Calculations on an O atom (bonded to 3 In and 1 Zn; 3.85 Å from the defect) at an O vacancy holding one H (charge +1; as H on metal; the missing O was bonded to 1 In and 3 Zn; nearest metals Zn at 1.9 Å, Zn at 2.3 Å, In at 2.6 Å, Zn at 2.9 Å and Ga at 3.2 Å) in amorphous InGaZnO4 (cooled at 270 K/ps) with DFT (r2SCAN) (remark: not checked against measurements; a learned potential made the glass; includes a lasting rearrangement of the glass; without the cell's charged background, about 0.2 eV higher per unit of positive charge; with the core hole its sign may differ) yield an initial-state O 1s core-level binding energy shift relative to the O average in the defect-free film of -0.21 eV and an initial-state O 1s core-level binding energy shift relative to the same atom in the defect-free structure of -0.64 eV.